Calculated properties

crystal  symmetry  system  functional  remark  result
CuZr2Sb3  P-4m2  Ge substituting for Sb (8-fold site), 1 in 12  DFT (PBEsol)  -  energy of substitution 0.67 eV
MgLu2B6  P6/mmm, no. 191  -  DFT (PBEsol)  -  C33 352.9 GPa; C44 148.4 GPa; ω_max(Γ) of the simulation cell 690.3 cm-1; νH 0.137; isotropic aggregate VP 7.167 km s⁻¹; S-wave velocity of the polycrystalline material 4.649 km s⁻¹
Y2CrMoCSi2  Cm, no. 8  Mn substitutional on Cr, 1 in 4  HSE06 hybrid DFT  -  D(E) averaged from about 0.4 eV below to about 0.4 eV above EF 0.320 states/eV per atom; spin polarization near the Fermi level 1.34 %; net spin magnetisation per cell 7.148 Bohr magnetons; maximum atom-resolved spin moment 3.370 Bohr magnetons
Hf4ZrS4Se6  Cm, no. 8  2D slab, 2 layers  rVV10  -  cleavage energy 0.42 J/m2
MgZnPbSnTe4  P2/m  -  DFT (PBEsol)  -  crystal density 6.830 g/cm3; mean nearest-neighbour distance 2.966 angstrom; a-axis lattice constant 7.455 angstrom; b lattice parameter 4.280 angstrom; lattice constant c 7.479 angstrom; ∠(a, c) of the conventional cell 109.4 °
Nb2RuB2  P4/mnc, no. 128  -  HSE06 hybrid DFT  -  D(E) averaged from about 0.4 eV below to about 0.4 eV above EF 0.399 states/eV per atom
Sr2ScPt4Zn3  P-4m2, no. 115  neutral Zn on the Sc site, 40-atom cell, from the pure elements  MACE-MPA-0 (machine-learned potential)  -  E_form 0.83 eV
Ba2ZrPdO6  Fm-3m  neutral Zr vacancy, 40-atom cell  DFT-LDA  -  calculated largest gap near EF 0.379 eV; calculated HOMO-LUMO energy gap ΔEHL 0.000 eV
Cs2TeCl4Br2  I4/mmm, no. 139  (100) surface plane, 7.5 Å film  PET-OMat-S (machine-learned potential)  -  γ_surf 0.05 J/m2
CaSn4Se6  Cmm2, no. 35  (010) surface plane, 8.8 Å film  DFT (PBEsol)  doubtful  D(E) averaged from about 0.2 eV below to about 0.2 eV above EF 0.464 states/eV per atom
ZrWMoS6  Cm, no. 8  2D slab, 2 layers  HSE06+D3  -  calculated energy gap 0.77 eV
TaMo3  P4/mmm, no. 123  vanadium substitutional on Mo (site 1 of 4), 1 in 24  r2SCAN meta-GGA  -  energy of substitution 0.31 eV
Sc2AuAl3  R-3m, no. 166  neutral Al on the Sc site, 24-atom cell, from the pure elements  BEEF-vdW  doubtful: it includes the strain energy of another functional's geometry  E_form 1.55 eV
FeCoNi  -  (001)-cut slab, about 11 Å thick (on the ordered crystal's own axes), with Al for the outermost Fe  DFT (PBEsol)  doubtful  D(E) averaged from about 0.2 eV below to about 0.2 eV above EF 1.065 states/eV per atom
Na2BeGeSe4  I-4, no. 82  Bi substitutional on Ge, 1 in 4  SCAN+rVV10  -  net spin magnetisation per cell 1 Bohr magnetons; maximum atom-resolved spin moment 0.144 Bohr magnetons
Mg2MnRh3  P4/mmm, no. 123  neutral Mn vacancy, 24-atom cell  DFT (PBEsol)  -  average outward breathing displacement of the defect's nearest neighbours -0.115 angstrom; largest displacement of a host atom 0.126 angstrom